[DFT (PBEsol)] ordered Mg0.5Zn0.5S (#31): lowest Γ-point phonon frequency excluding acoustic modes (imaginary reported as negative) = 41.11 cm-1, average lattice thermal conductivity at room temperature = 8.326 W/m·K, directionally averaged lattice thermal conductivity at room temperature without isotope scattering = 8.541 W/m·K
[PET-OMAD-S (machine-learned potential)] TiPtGe (titanium platinum germanide) (#186): lowest Γ-point phonon frequency excluding acoustic modes (imaginary reported as negative) = 75.51 cm-1
[DFT (r2SCAN)] AlGa3AsSb3 (#156), ε_[11-20] = -2%, uniaxial: lowest Γ-point phonon frequency excluding acoustic modes (imaginary reported as negative) = 39.71 cm-1
[PET-OMAD-S (machine-learned potential)] InAl3Sb2As2 (R3m): lowest Γ-point phonon frequency excluding acoustic modes (imaginary reported as negative) = 35.68 cm-1
[PET-OMAD-S (machine-learned potential)] Ta3AlC (tantalum aluminum carbide) (#63): lowest Γ-point phonon frequency excluding acoustic modes (imaginary reported as negative) = 85.00 cm-1
[DFT (PBEsol)] YTlSnI6 (yttrium thallium tin iodide) (#149): lowest Γ-point phonon frequency excluding acoustic modes (imaginary reported as negative) = 10.21 cm-1, relative permittivity εr (electronic contribution, averaged over directions) = 5.486, isotropically averaged refractive index n(λ → ∞) = 2.342, birefringence (ne − no) = -0.139
[PET-OMat-S (machine-learned potential)] ZrTaMo2Ge2 (zirconium tantalum molybdenum germanide) (#99): lowest Γ-point phonon frequency excluding acoustic modes (imaginary reported as negative) = 83.45 cm-1
[DFT (r2SCAN)] Ga2SrSe2Te2 (#66), lattice parameters set to BaGa2Se2Te2 values: lowest Γ-point phonon frequency excluding acoustic modes (imaginary reported as negative) = 31.72 cm-1, relative permittivity εr (electronic contribution, averaged over directions) = 6.262, isotropically averaged refractive index n(λ → ∞) = 2.502
[hybrid DFT (HSE06)] Cu-In-Sn-Bi compound CuIn2SnBi (#156), lattice parameters set to AuIn2SnBi values: lowest Γ-point phonon frequency excluding acoustic modes (imaginary reported as negative) = 31.36 cm-1
[PET-OMat-S (machine-learned potential)] Ti2HfC2N (#156): lowest Γ-point phonon frequency excluding acoustic modes (imaginary reported as negative) = 134.3 cm-1
[hybrid DFT (HSE06)] Cu2ZrAs2 (copper zirconium arsenide) (#164): lowest Γ-point phonon frequency excluding acoustic modes (imaginary reported as negative) = 85.92 cm-1
[N12] Cd4Mg2TeSSe4 (#12), biaxially strained by -0.75% in the (001) plane: lowest Γ-point phonon frequency excluding acoustic modes (imaginary reported as negative) = -54.96 cm-1
[r²SCAN+rVV10] SnCdSe2 (P63mc), on the lattice of SnZnSe2: lowest Γ-point phonon frequency excluding acoustic modes (imaginary reported as negative) = 22.76 cm-1
[PET-OMat-S (machine-learned potential)] Cd3HgSeTe3 (#156): lowest Γ-point phonon frequency excluding acoustic modes (imaginary reported as negative) = 21.42 cm-1
[r²SCAN+D3(BJ)] Cu2CdCl4 (copper cadmium chloride) (#111), lattice parameters set to Cu2ZnCl4 values: lowest Γ-point phonon frequency excluding acoustic modes (imaginary reported as negative) = 23.47 cm-1
[r²SCAN+D3(BJ)] NbBrCl (P3m1) (remark: doubtful: the cells may be in different spin or electronic states, so their differences needn't come from the stated change): lowest Γ-point phonon frequency excluding acoustic modes (imaginary reported as negative) = 159.8 cm-1
[DFT (r2SCAN)] AgRb5O2Te (#123): lowest Γ-point phonon frequency excluding acoustic modes (imaginary reported as negative) = 45.23 cm-1
[PET-OMat-S (machine-learned potential)] D019 GaFe3, biaxially strained by -1.6% in the (10-10) plane: lowest Γ-point phonon frequency excluding acoustic modes (imaginary reported as negative) = 119.9 cm-1
[MACE-MPA-0 (machine-learned potential)] Ba2ScZrO6 (barium scandium zirconium oxide) (#225): lowest Γ-point phonon frequency excluding acoustic modes (imaginary reported as negative) = 52.62 cm-1
[MACE-MPA-0 (machine-learned potential)] Hf2TiN (hafnium titanium nitride) (#65): lowest Γ-point phonon frequency excluding acoustic modes (imaginary reported as negative) = 77.65 cm-1
[PET-OMat-S (machine-learned potential)] monoclinic copper germanium sulfide, biaxially strained by -0.75% in the (001) plane: lowest Γ-point phonon frequency excluding acoustic modes (imaginary reported as negative) = 59.10 cm-1
[DFT (PBEsol)] Sc2BaSnO6 (scandium barium tin oxide) (#146), lattice parameters set to Sc2PbSnO6 values: lowest Γ-point phonon frequency excluding acoustic modes (imaginary reported as negative) = 108.8 cm-1, relative permittivity εr (electronic contribution, averaged over directions) = 4.709, isotropically averaged refractive index n(λ → ∞) = 2.170, birefringence (ne − no) = -0.073
[DFT (PBEsol)] Hf2ZrTiO8 (hafnium zirconium titanium oxide) (#35): lowest Γ-point phonon frequency excluding acoustic modes (imaginary reported as negative) = 73.22 cm-1, average lattice thermal conductivity at room temperature = 5.691 W/m·K, directionally averaged lattice thermal conductivity at room temperature without isotope scattering = 5.706 W/m·K
[HSE06+D3(BJ)] IF3 (iodine trifluoride) (#36), external pressure of 2 GPa: lowest Γ-point phonon frequency excluding acoustic modes (imaginary reported as negative) = 42.00 cm-1